Q: What does r²SCAN+rVV10 give for single Ni atom on free-standing ML 1H-MoSe2 with one empty Se column (at the transition state for passing through) (remark: the spin state depends on the k-mesh; the top is a crossing of two electronic states)?
A: The Ni magnetic moment (Hirshfeld) is 0.00 Bohr magnetons and the net spin magnetization is 0 Bohr magnetons.

Task: estimate the r²SCAN+rVV10 result for one Ni atom on free-standing monolayer 1T-TiS2 with one S vacancy in the upper face (where it lands from above) (remark: the spin state depends on the k-mesh).
Answer: Ni magnetic moment (Hirshfeld) 0.05 Bohr magnetons and net spin magnetization 1.3 Bohr magnetons